Calculations on VWIrAu (Pmmm) with DFT-r2SCAN yield a ΔE<sub>f</sub> of -0.04 eV atom⁻¹.
With DFT-r2SCAN, we obtain for TaIrSi<sub>2</sub> (Pmc2<sub>1</sub>) a ΔE<sub>f</sub> of -0.30 eV atom⁻¹.